Computed values

Within HSE, Fe4As3PSe4 in P-1 (50% unlike-species pairs, P-1 ordering) is found to have a total energy with respect to the P1 configuration with 50% unlike-atom pairs of -1.699 meV atom⁻¹. ZnGa2SeTe3 in P1 (42% unlike-species pairs, P1 ordering) was studied in GGA-PBEsol, where its total energy with respect to the P1 configuration with 50% unlike-atom pairs equals 3.129 meV atom⁻¹. Ni2BrCl3 in P-1 (50% unlike-species pairs, P-1 ordering) was studied in LDA (remark: doubtful: it includes the strain energy of another functional's geometry), where its total energy with respect to the P1 configuration with 50% unlike-atom pairs equals -1.305 meV atom⁻¹. Within LDA, BaAu2SiS3Se in P1 (40% unlike-species pairs, P1 ordering) (remark: doubtful: it includes the strain energy of another functional's geometry) is found to have a total energy with respect to the P1 configuration with 50% unlike-atom pairs of -1.753 meV atom⁻¹. Cu3AgAl3 in R3 was studied in vdW-DF2 (remark: doubtful: it includes the strain energy of another functional's geometry), where its total energy with respect to the P1 configuration with 50% unlike-atom pairs equals 9.759 meV atom⁻¹.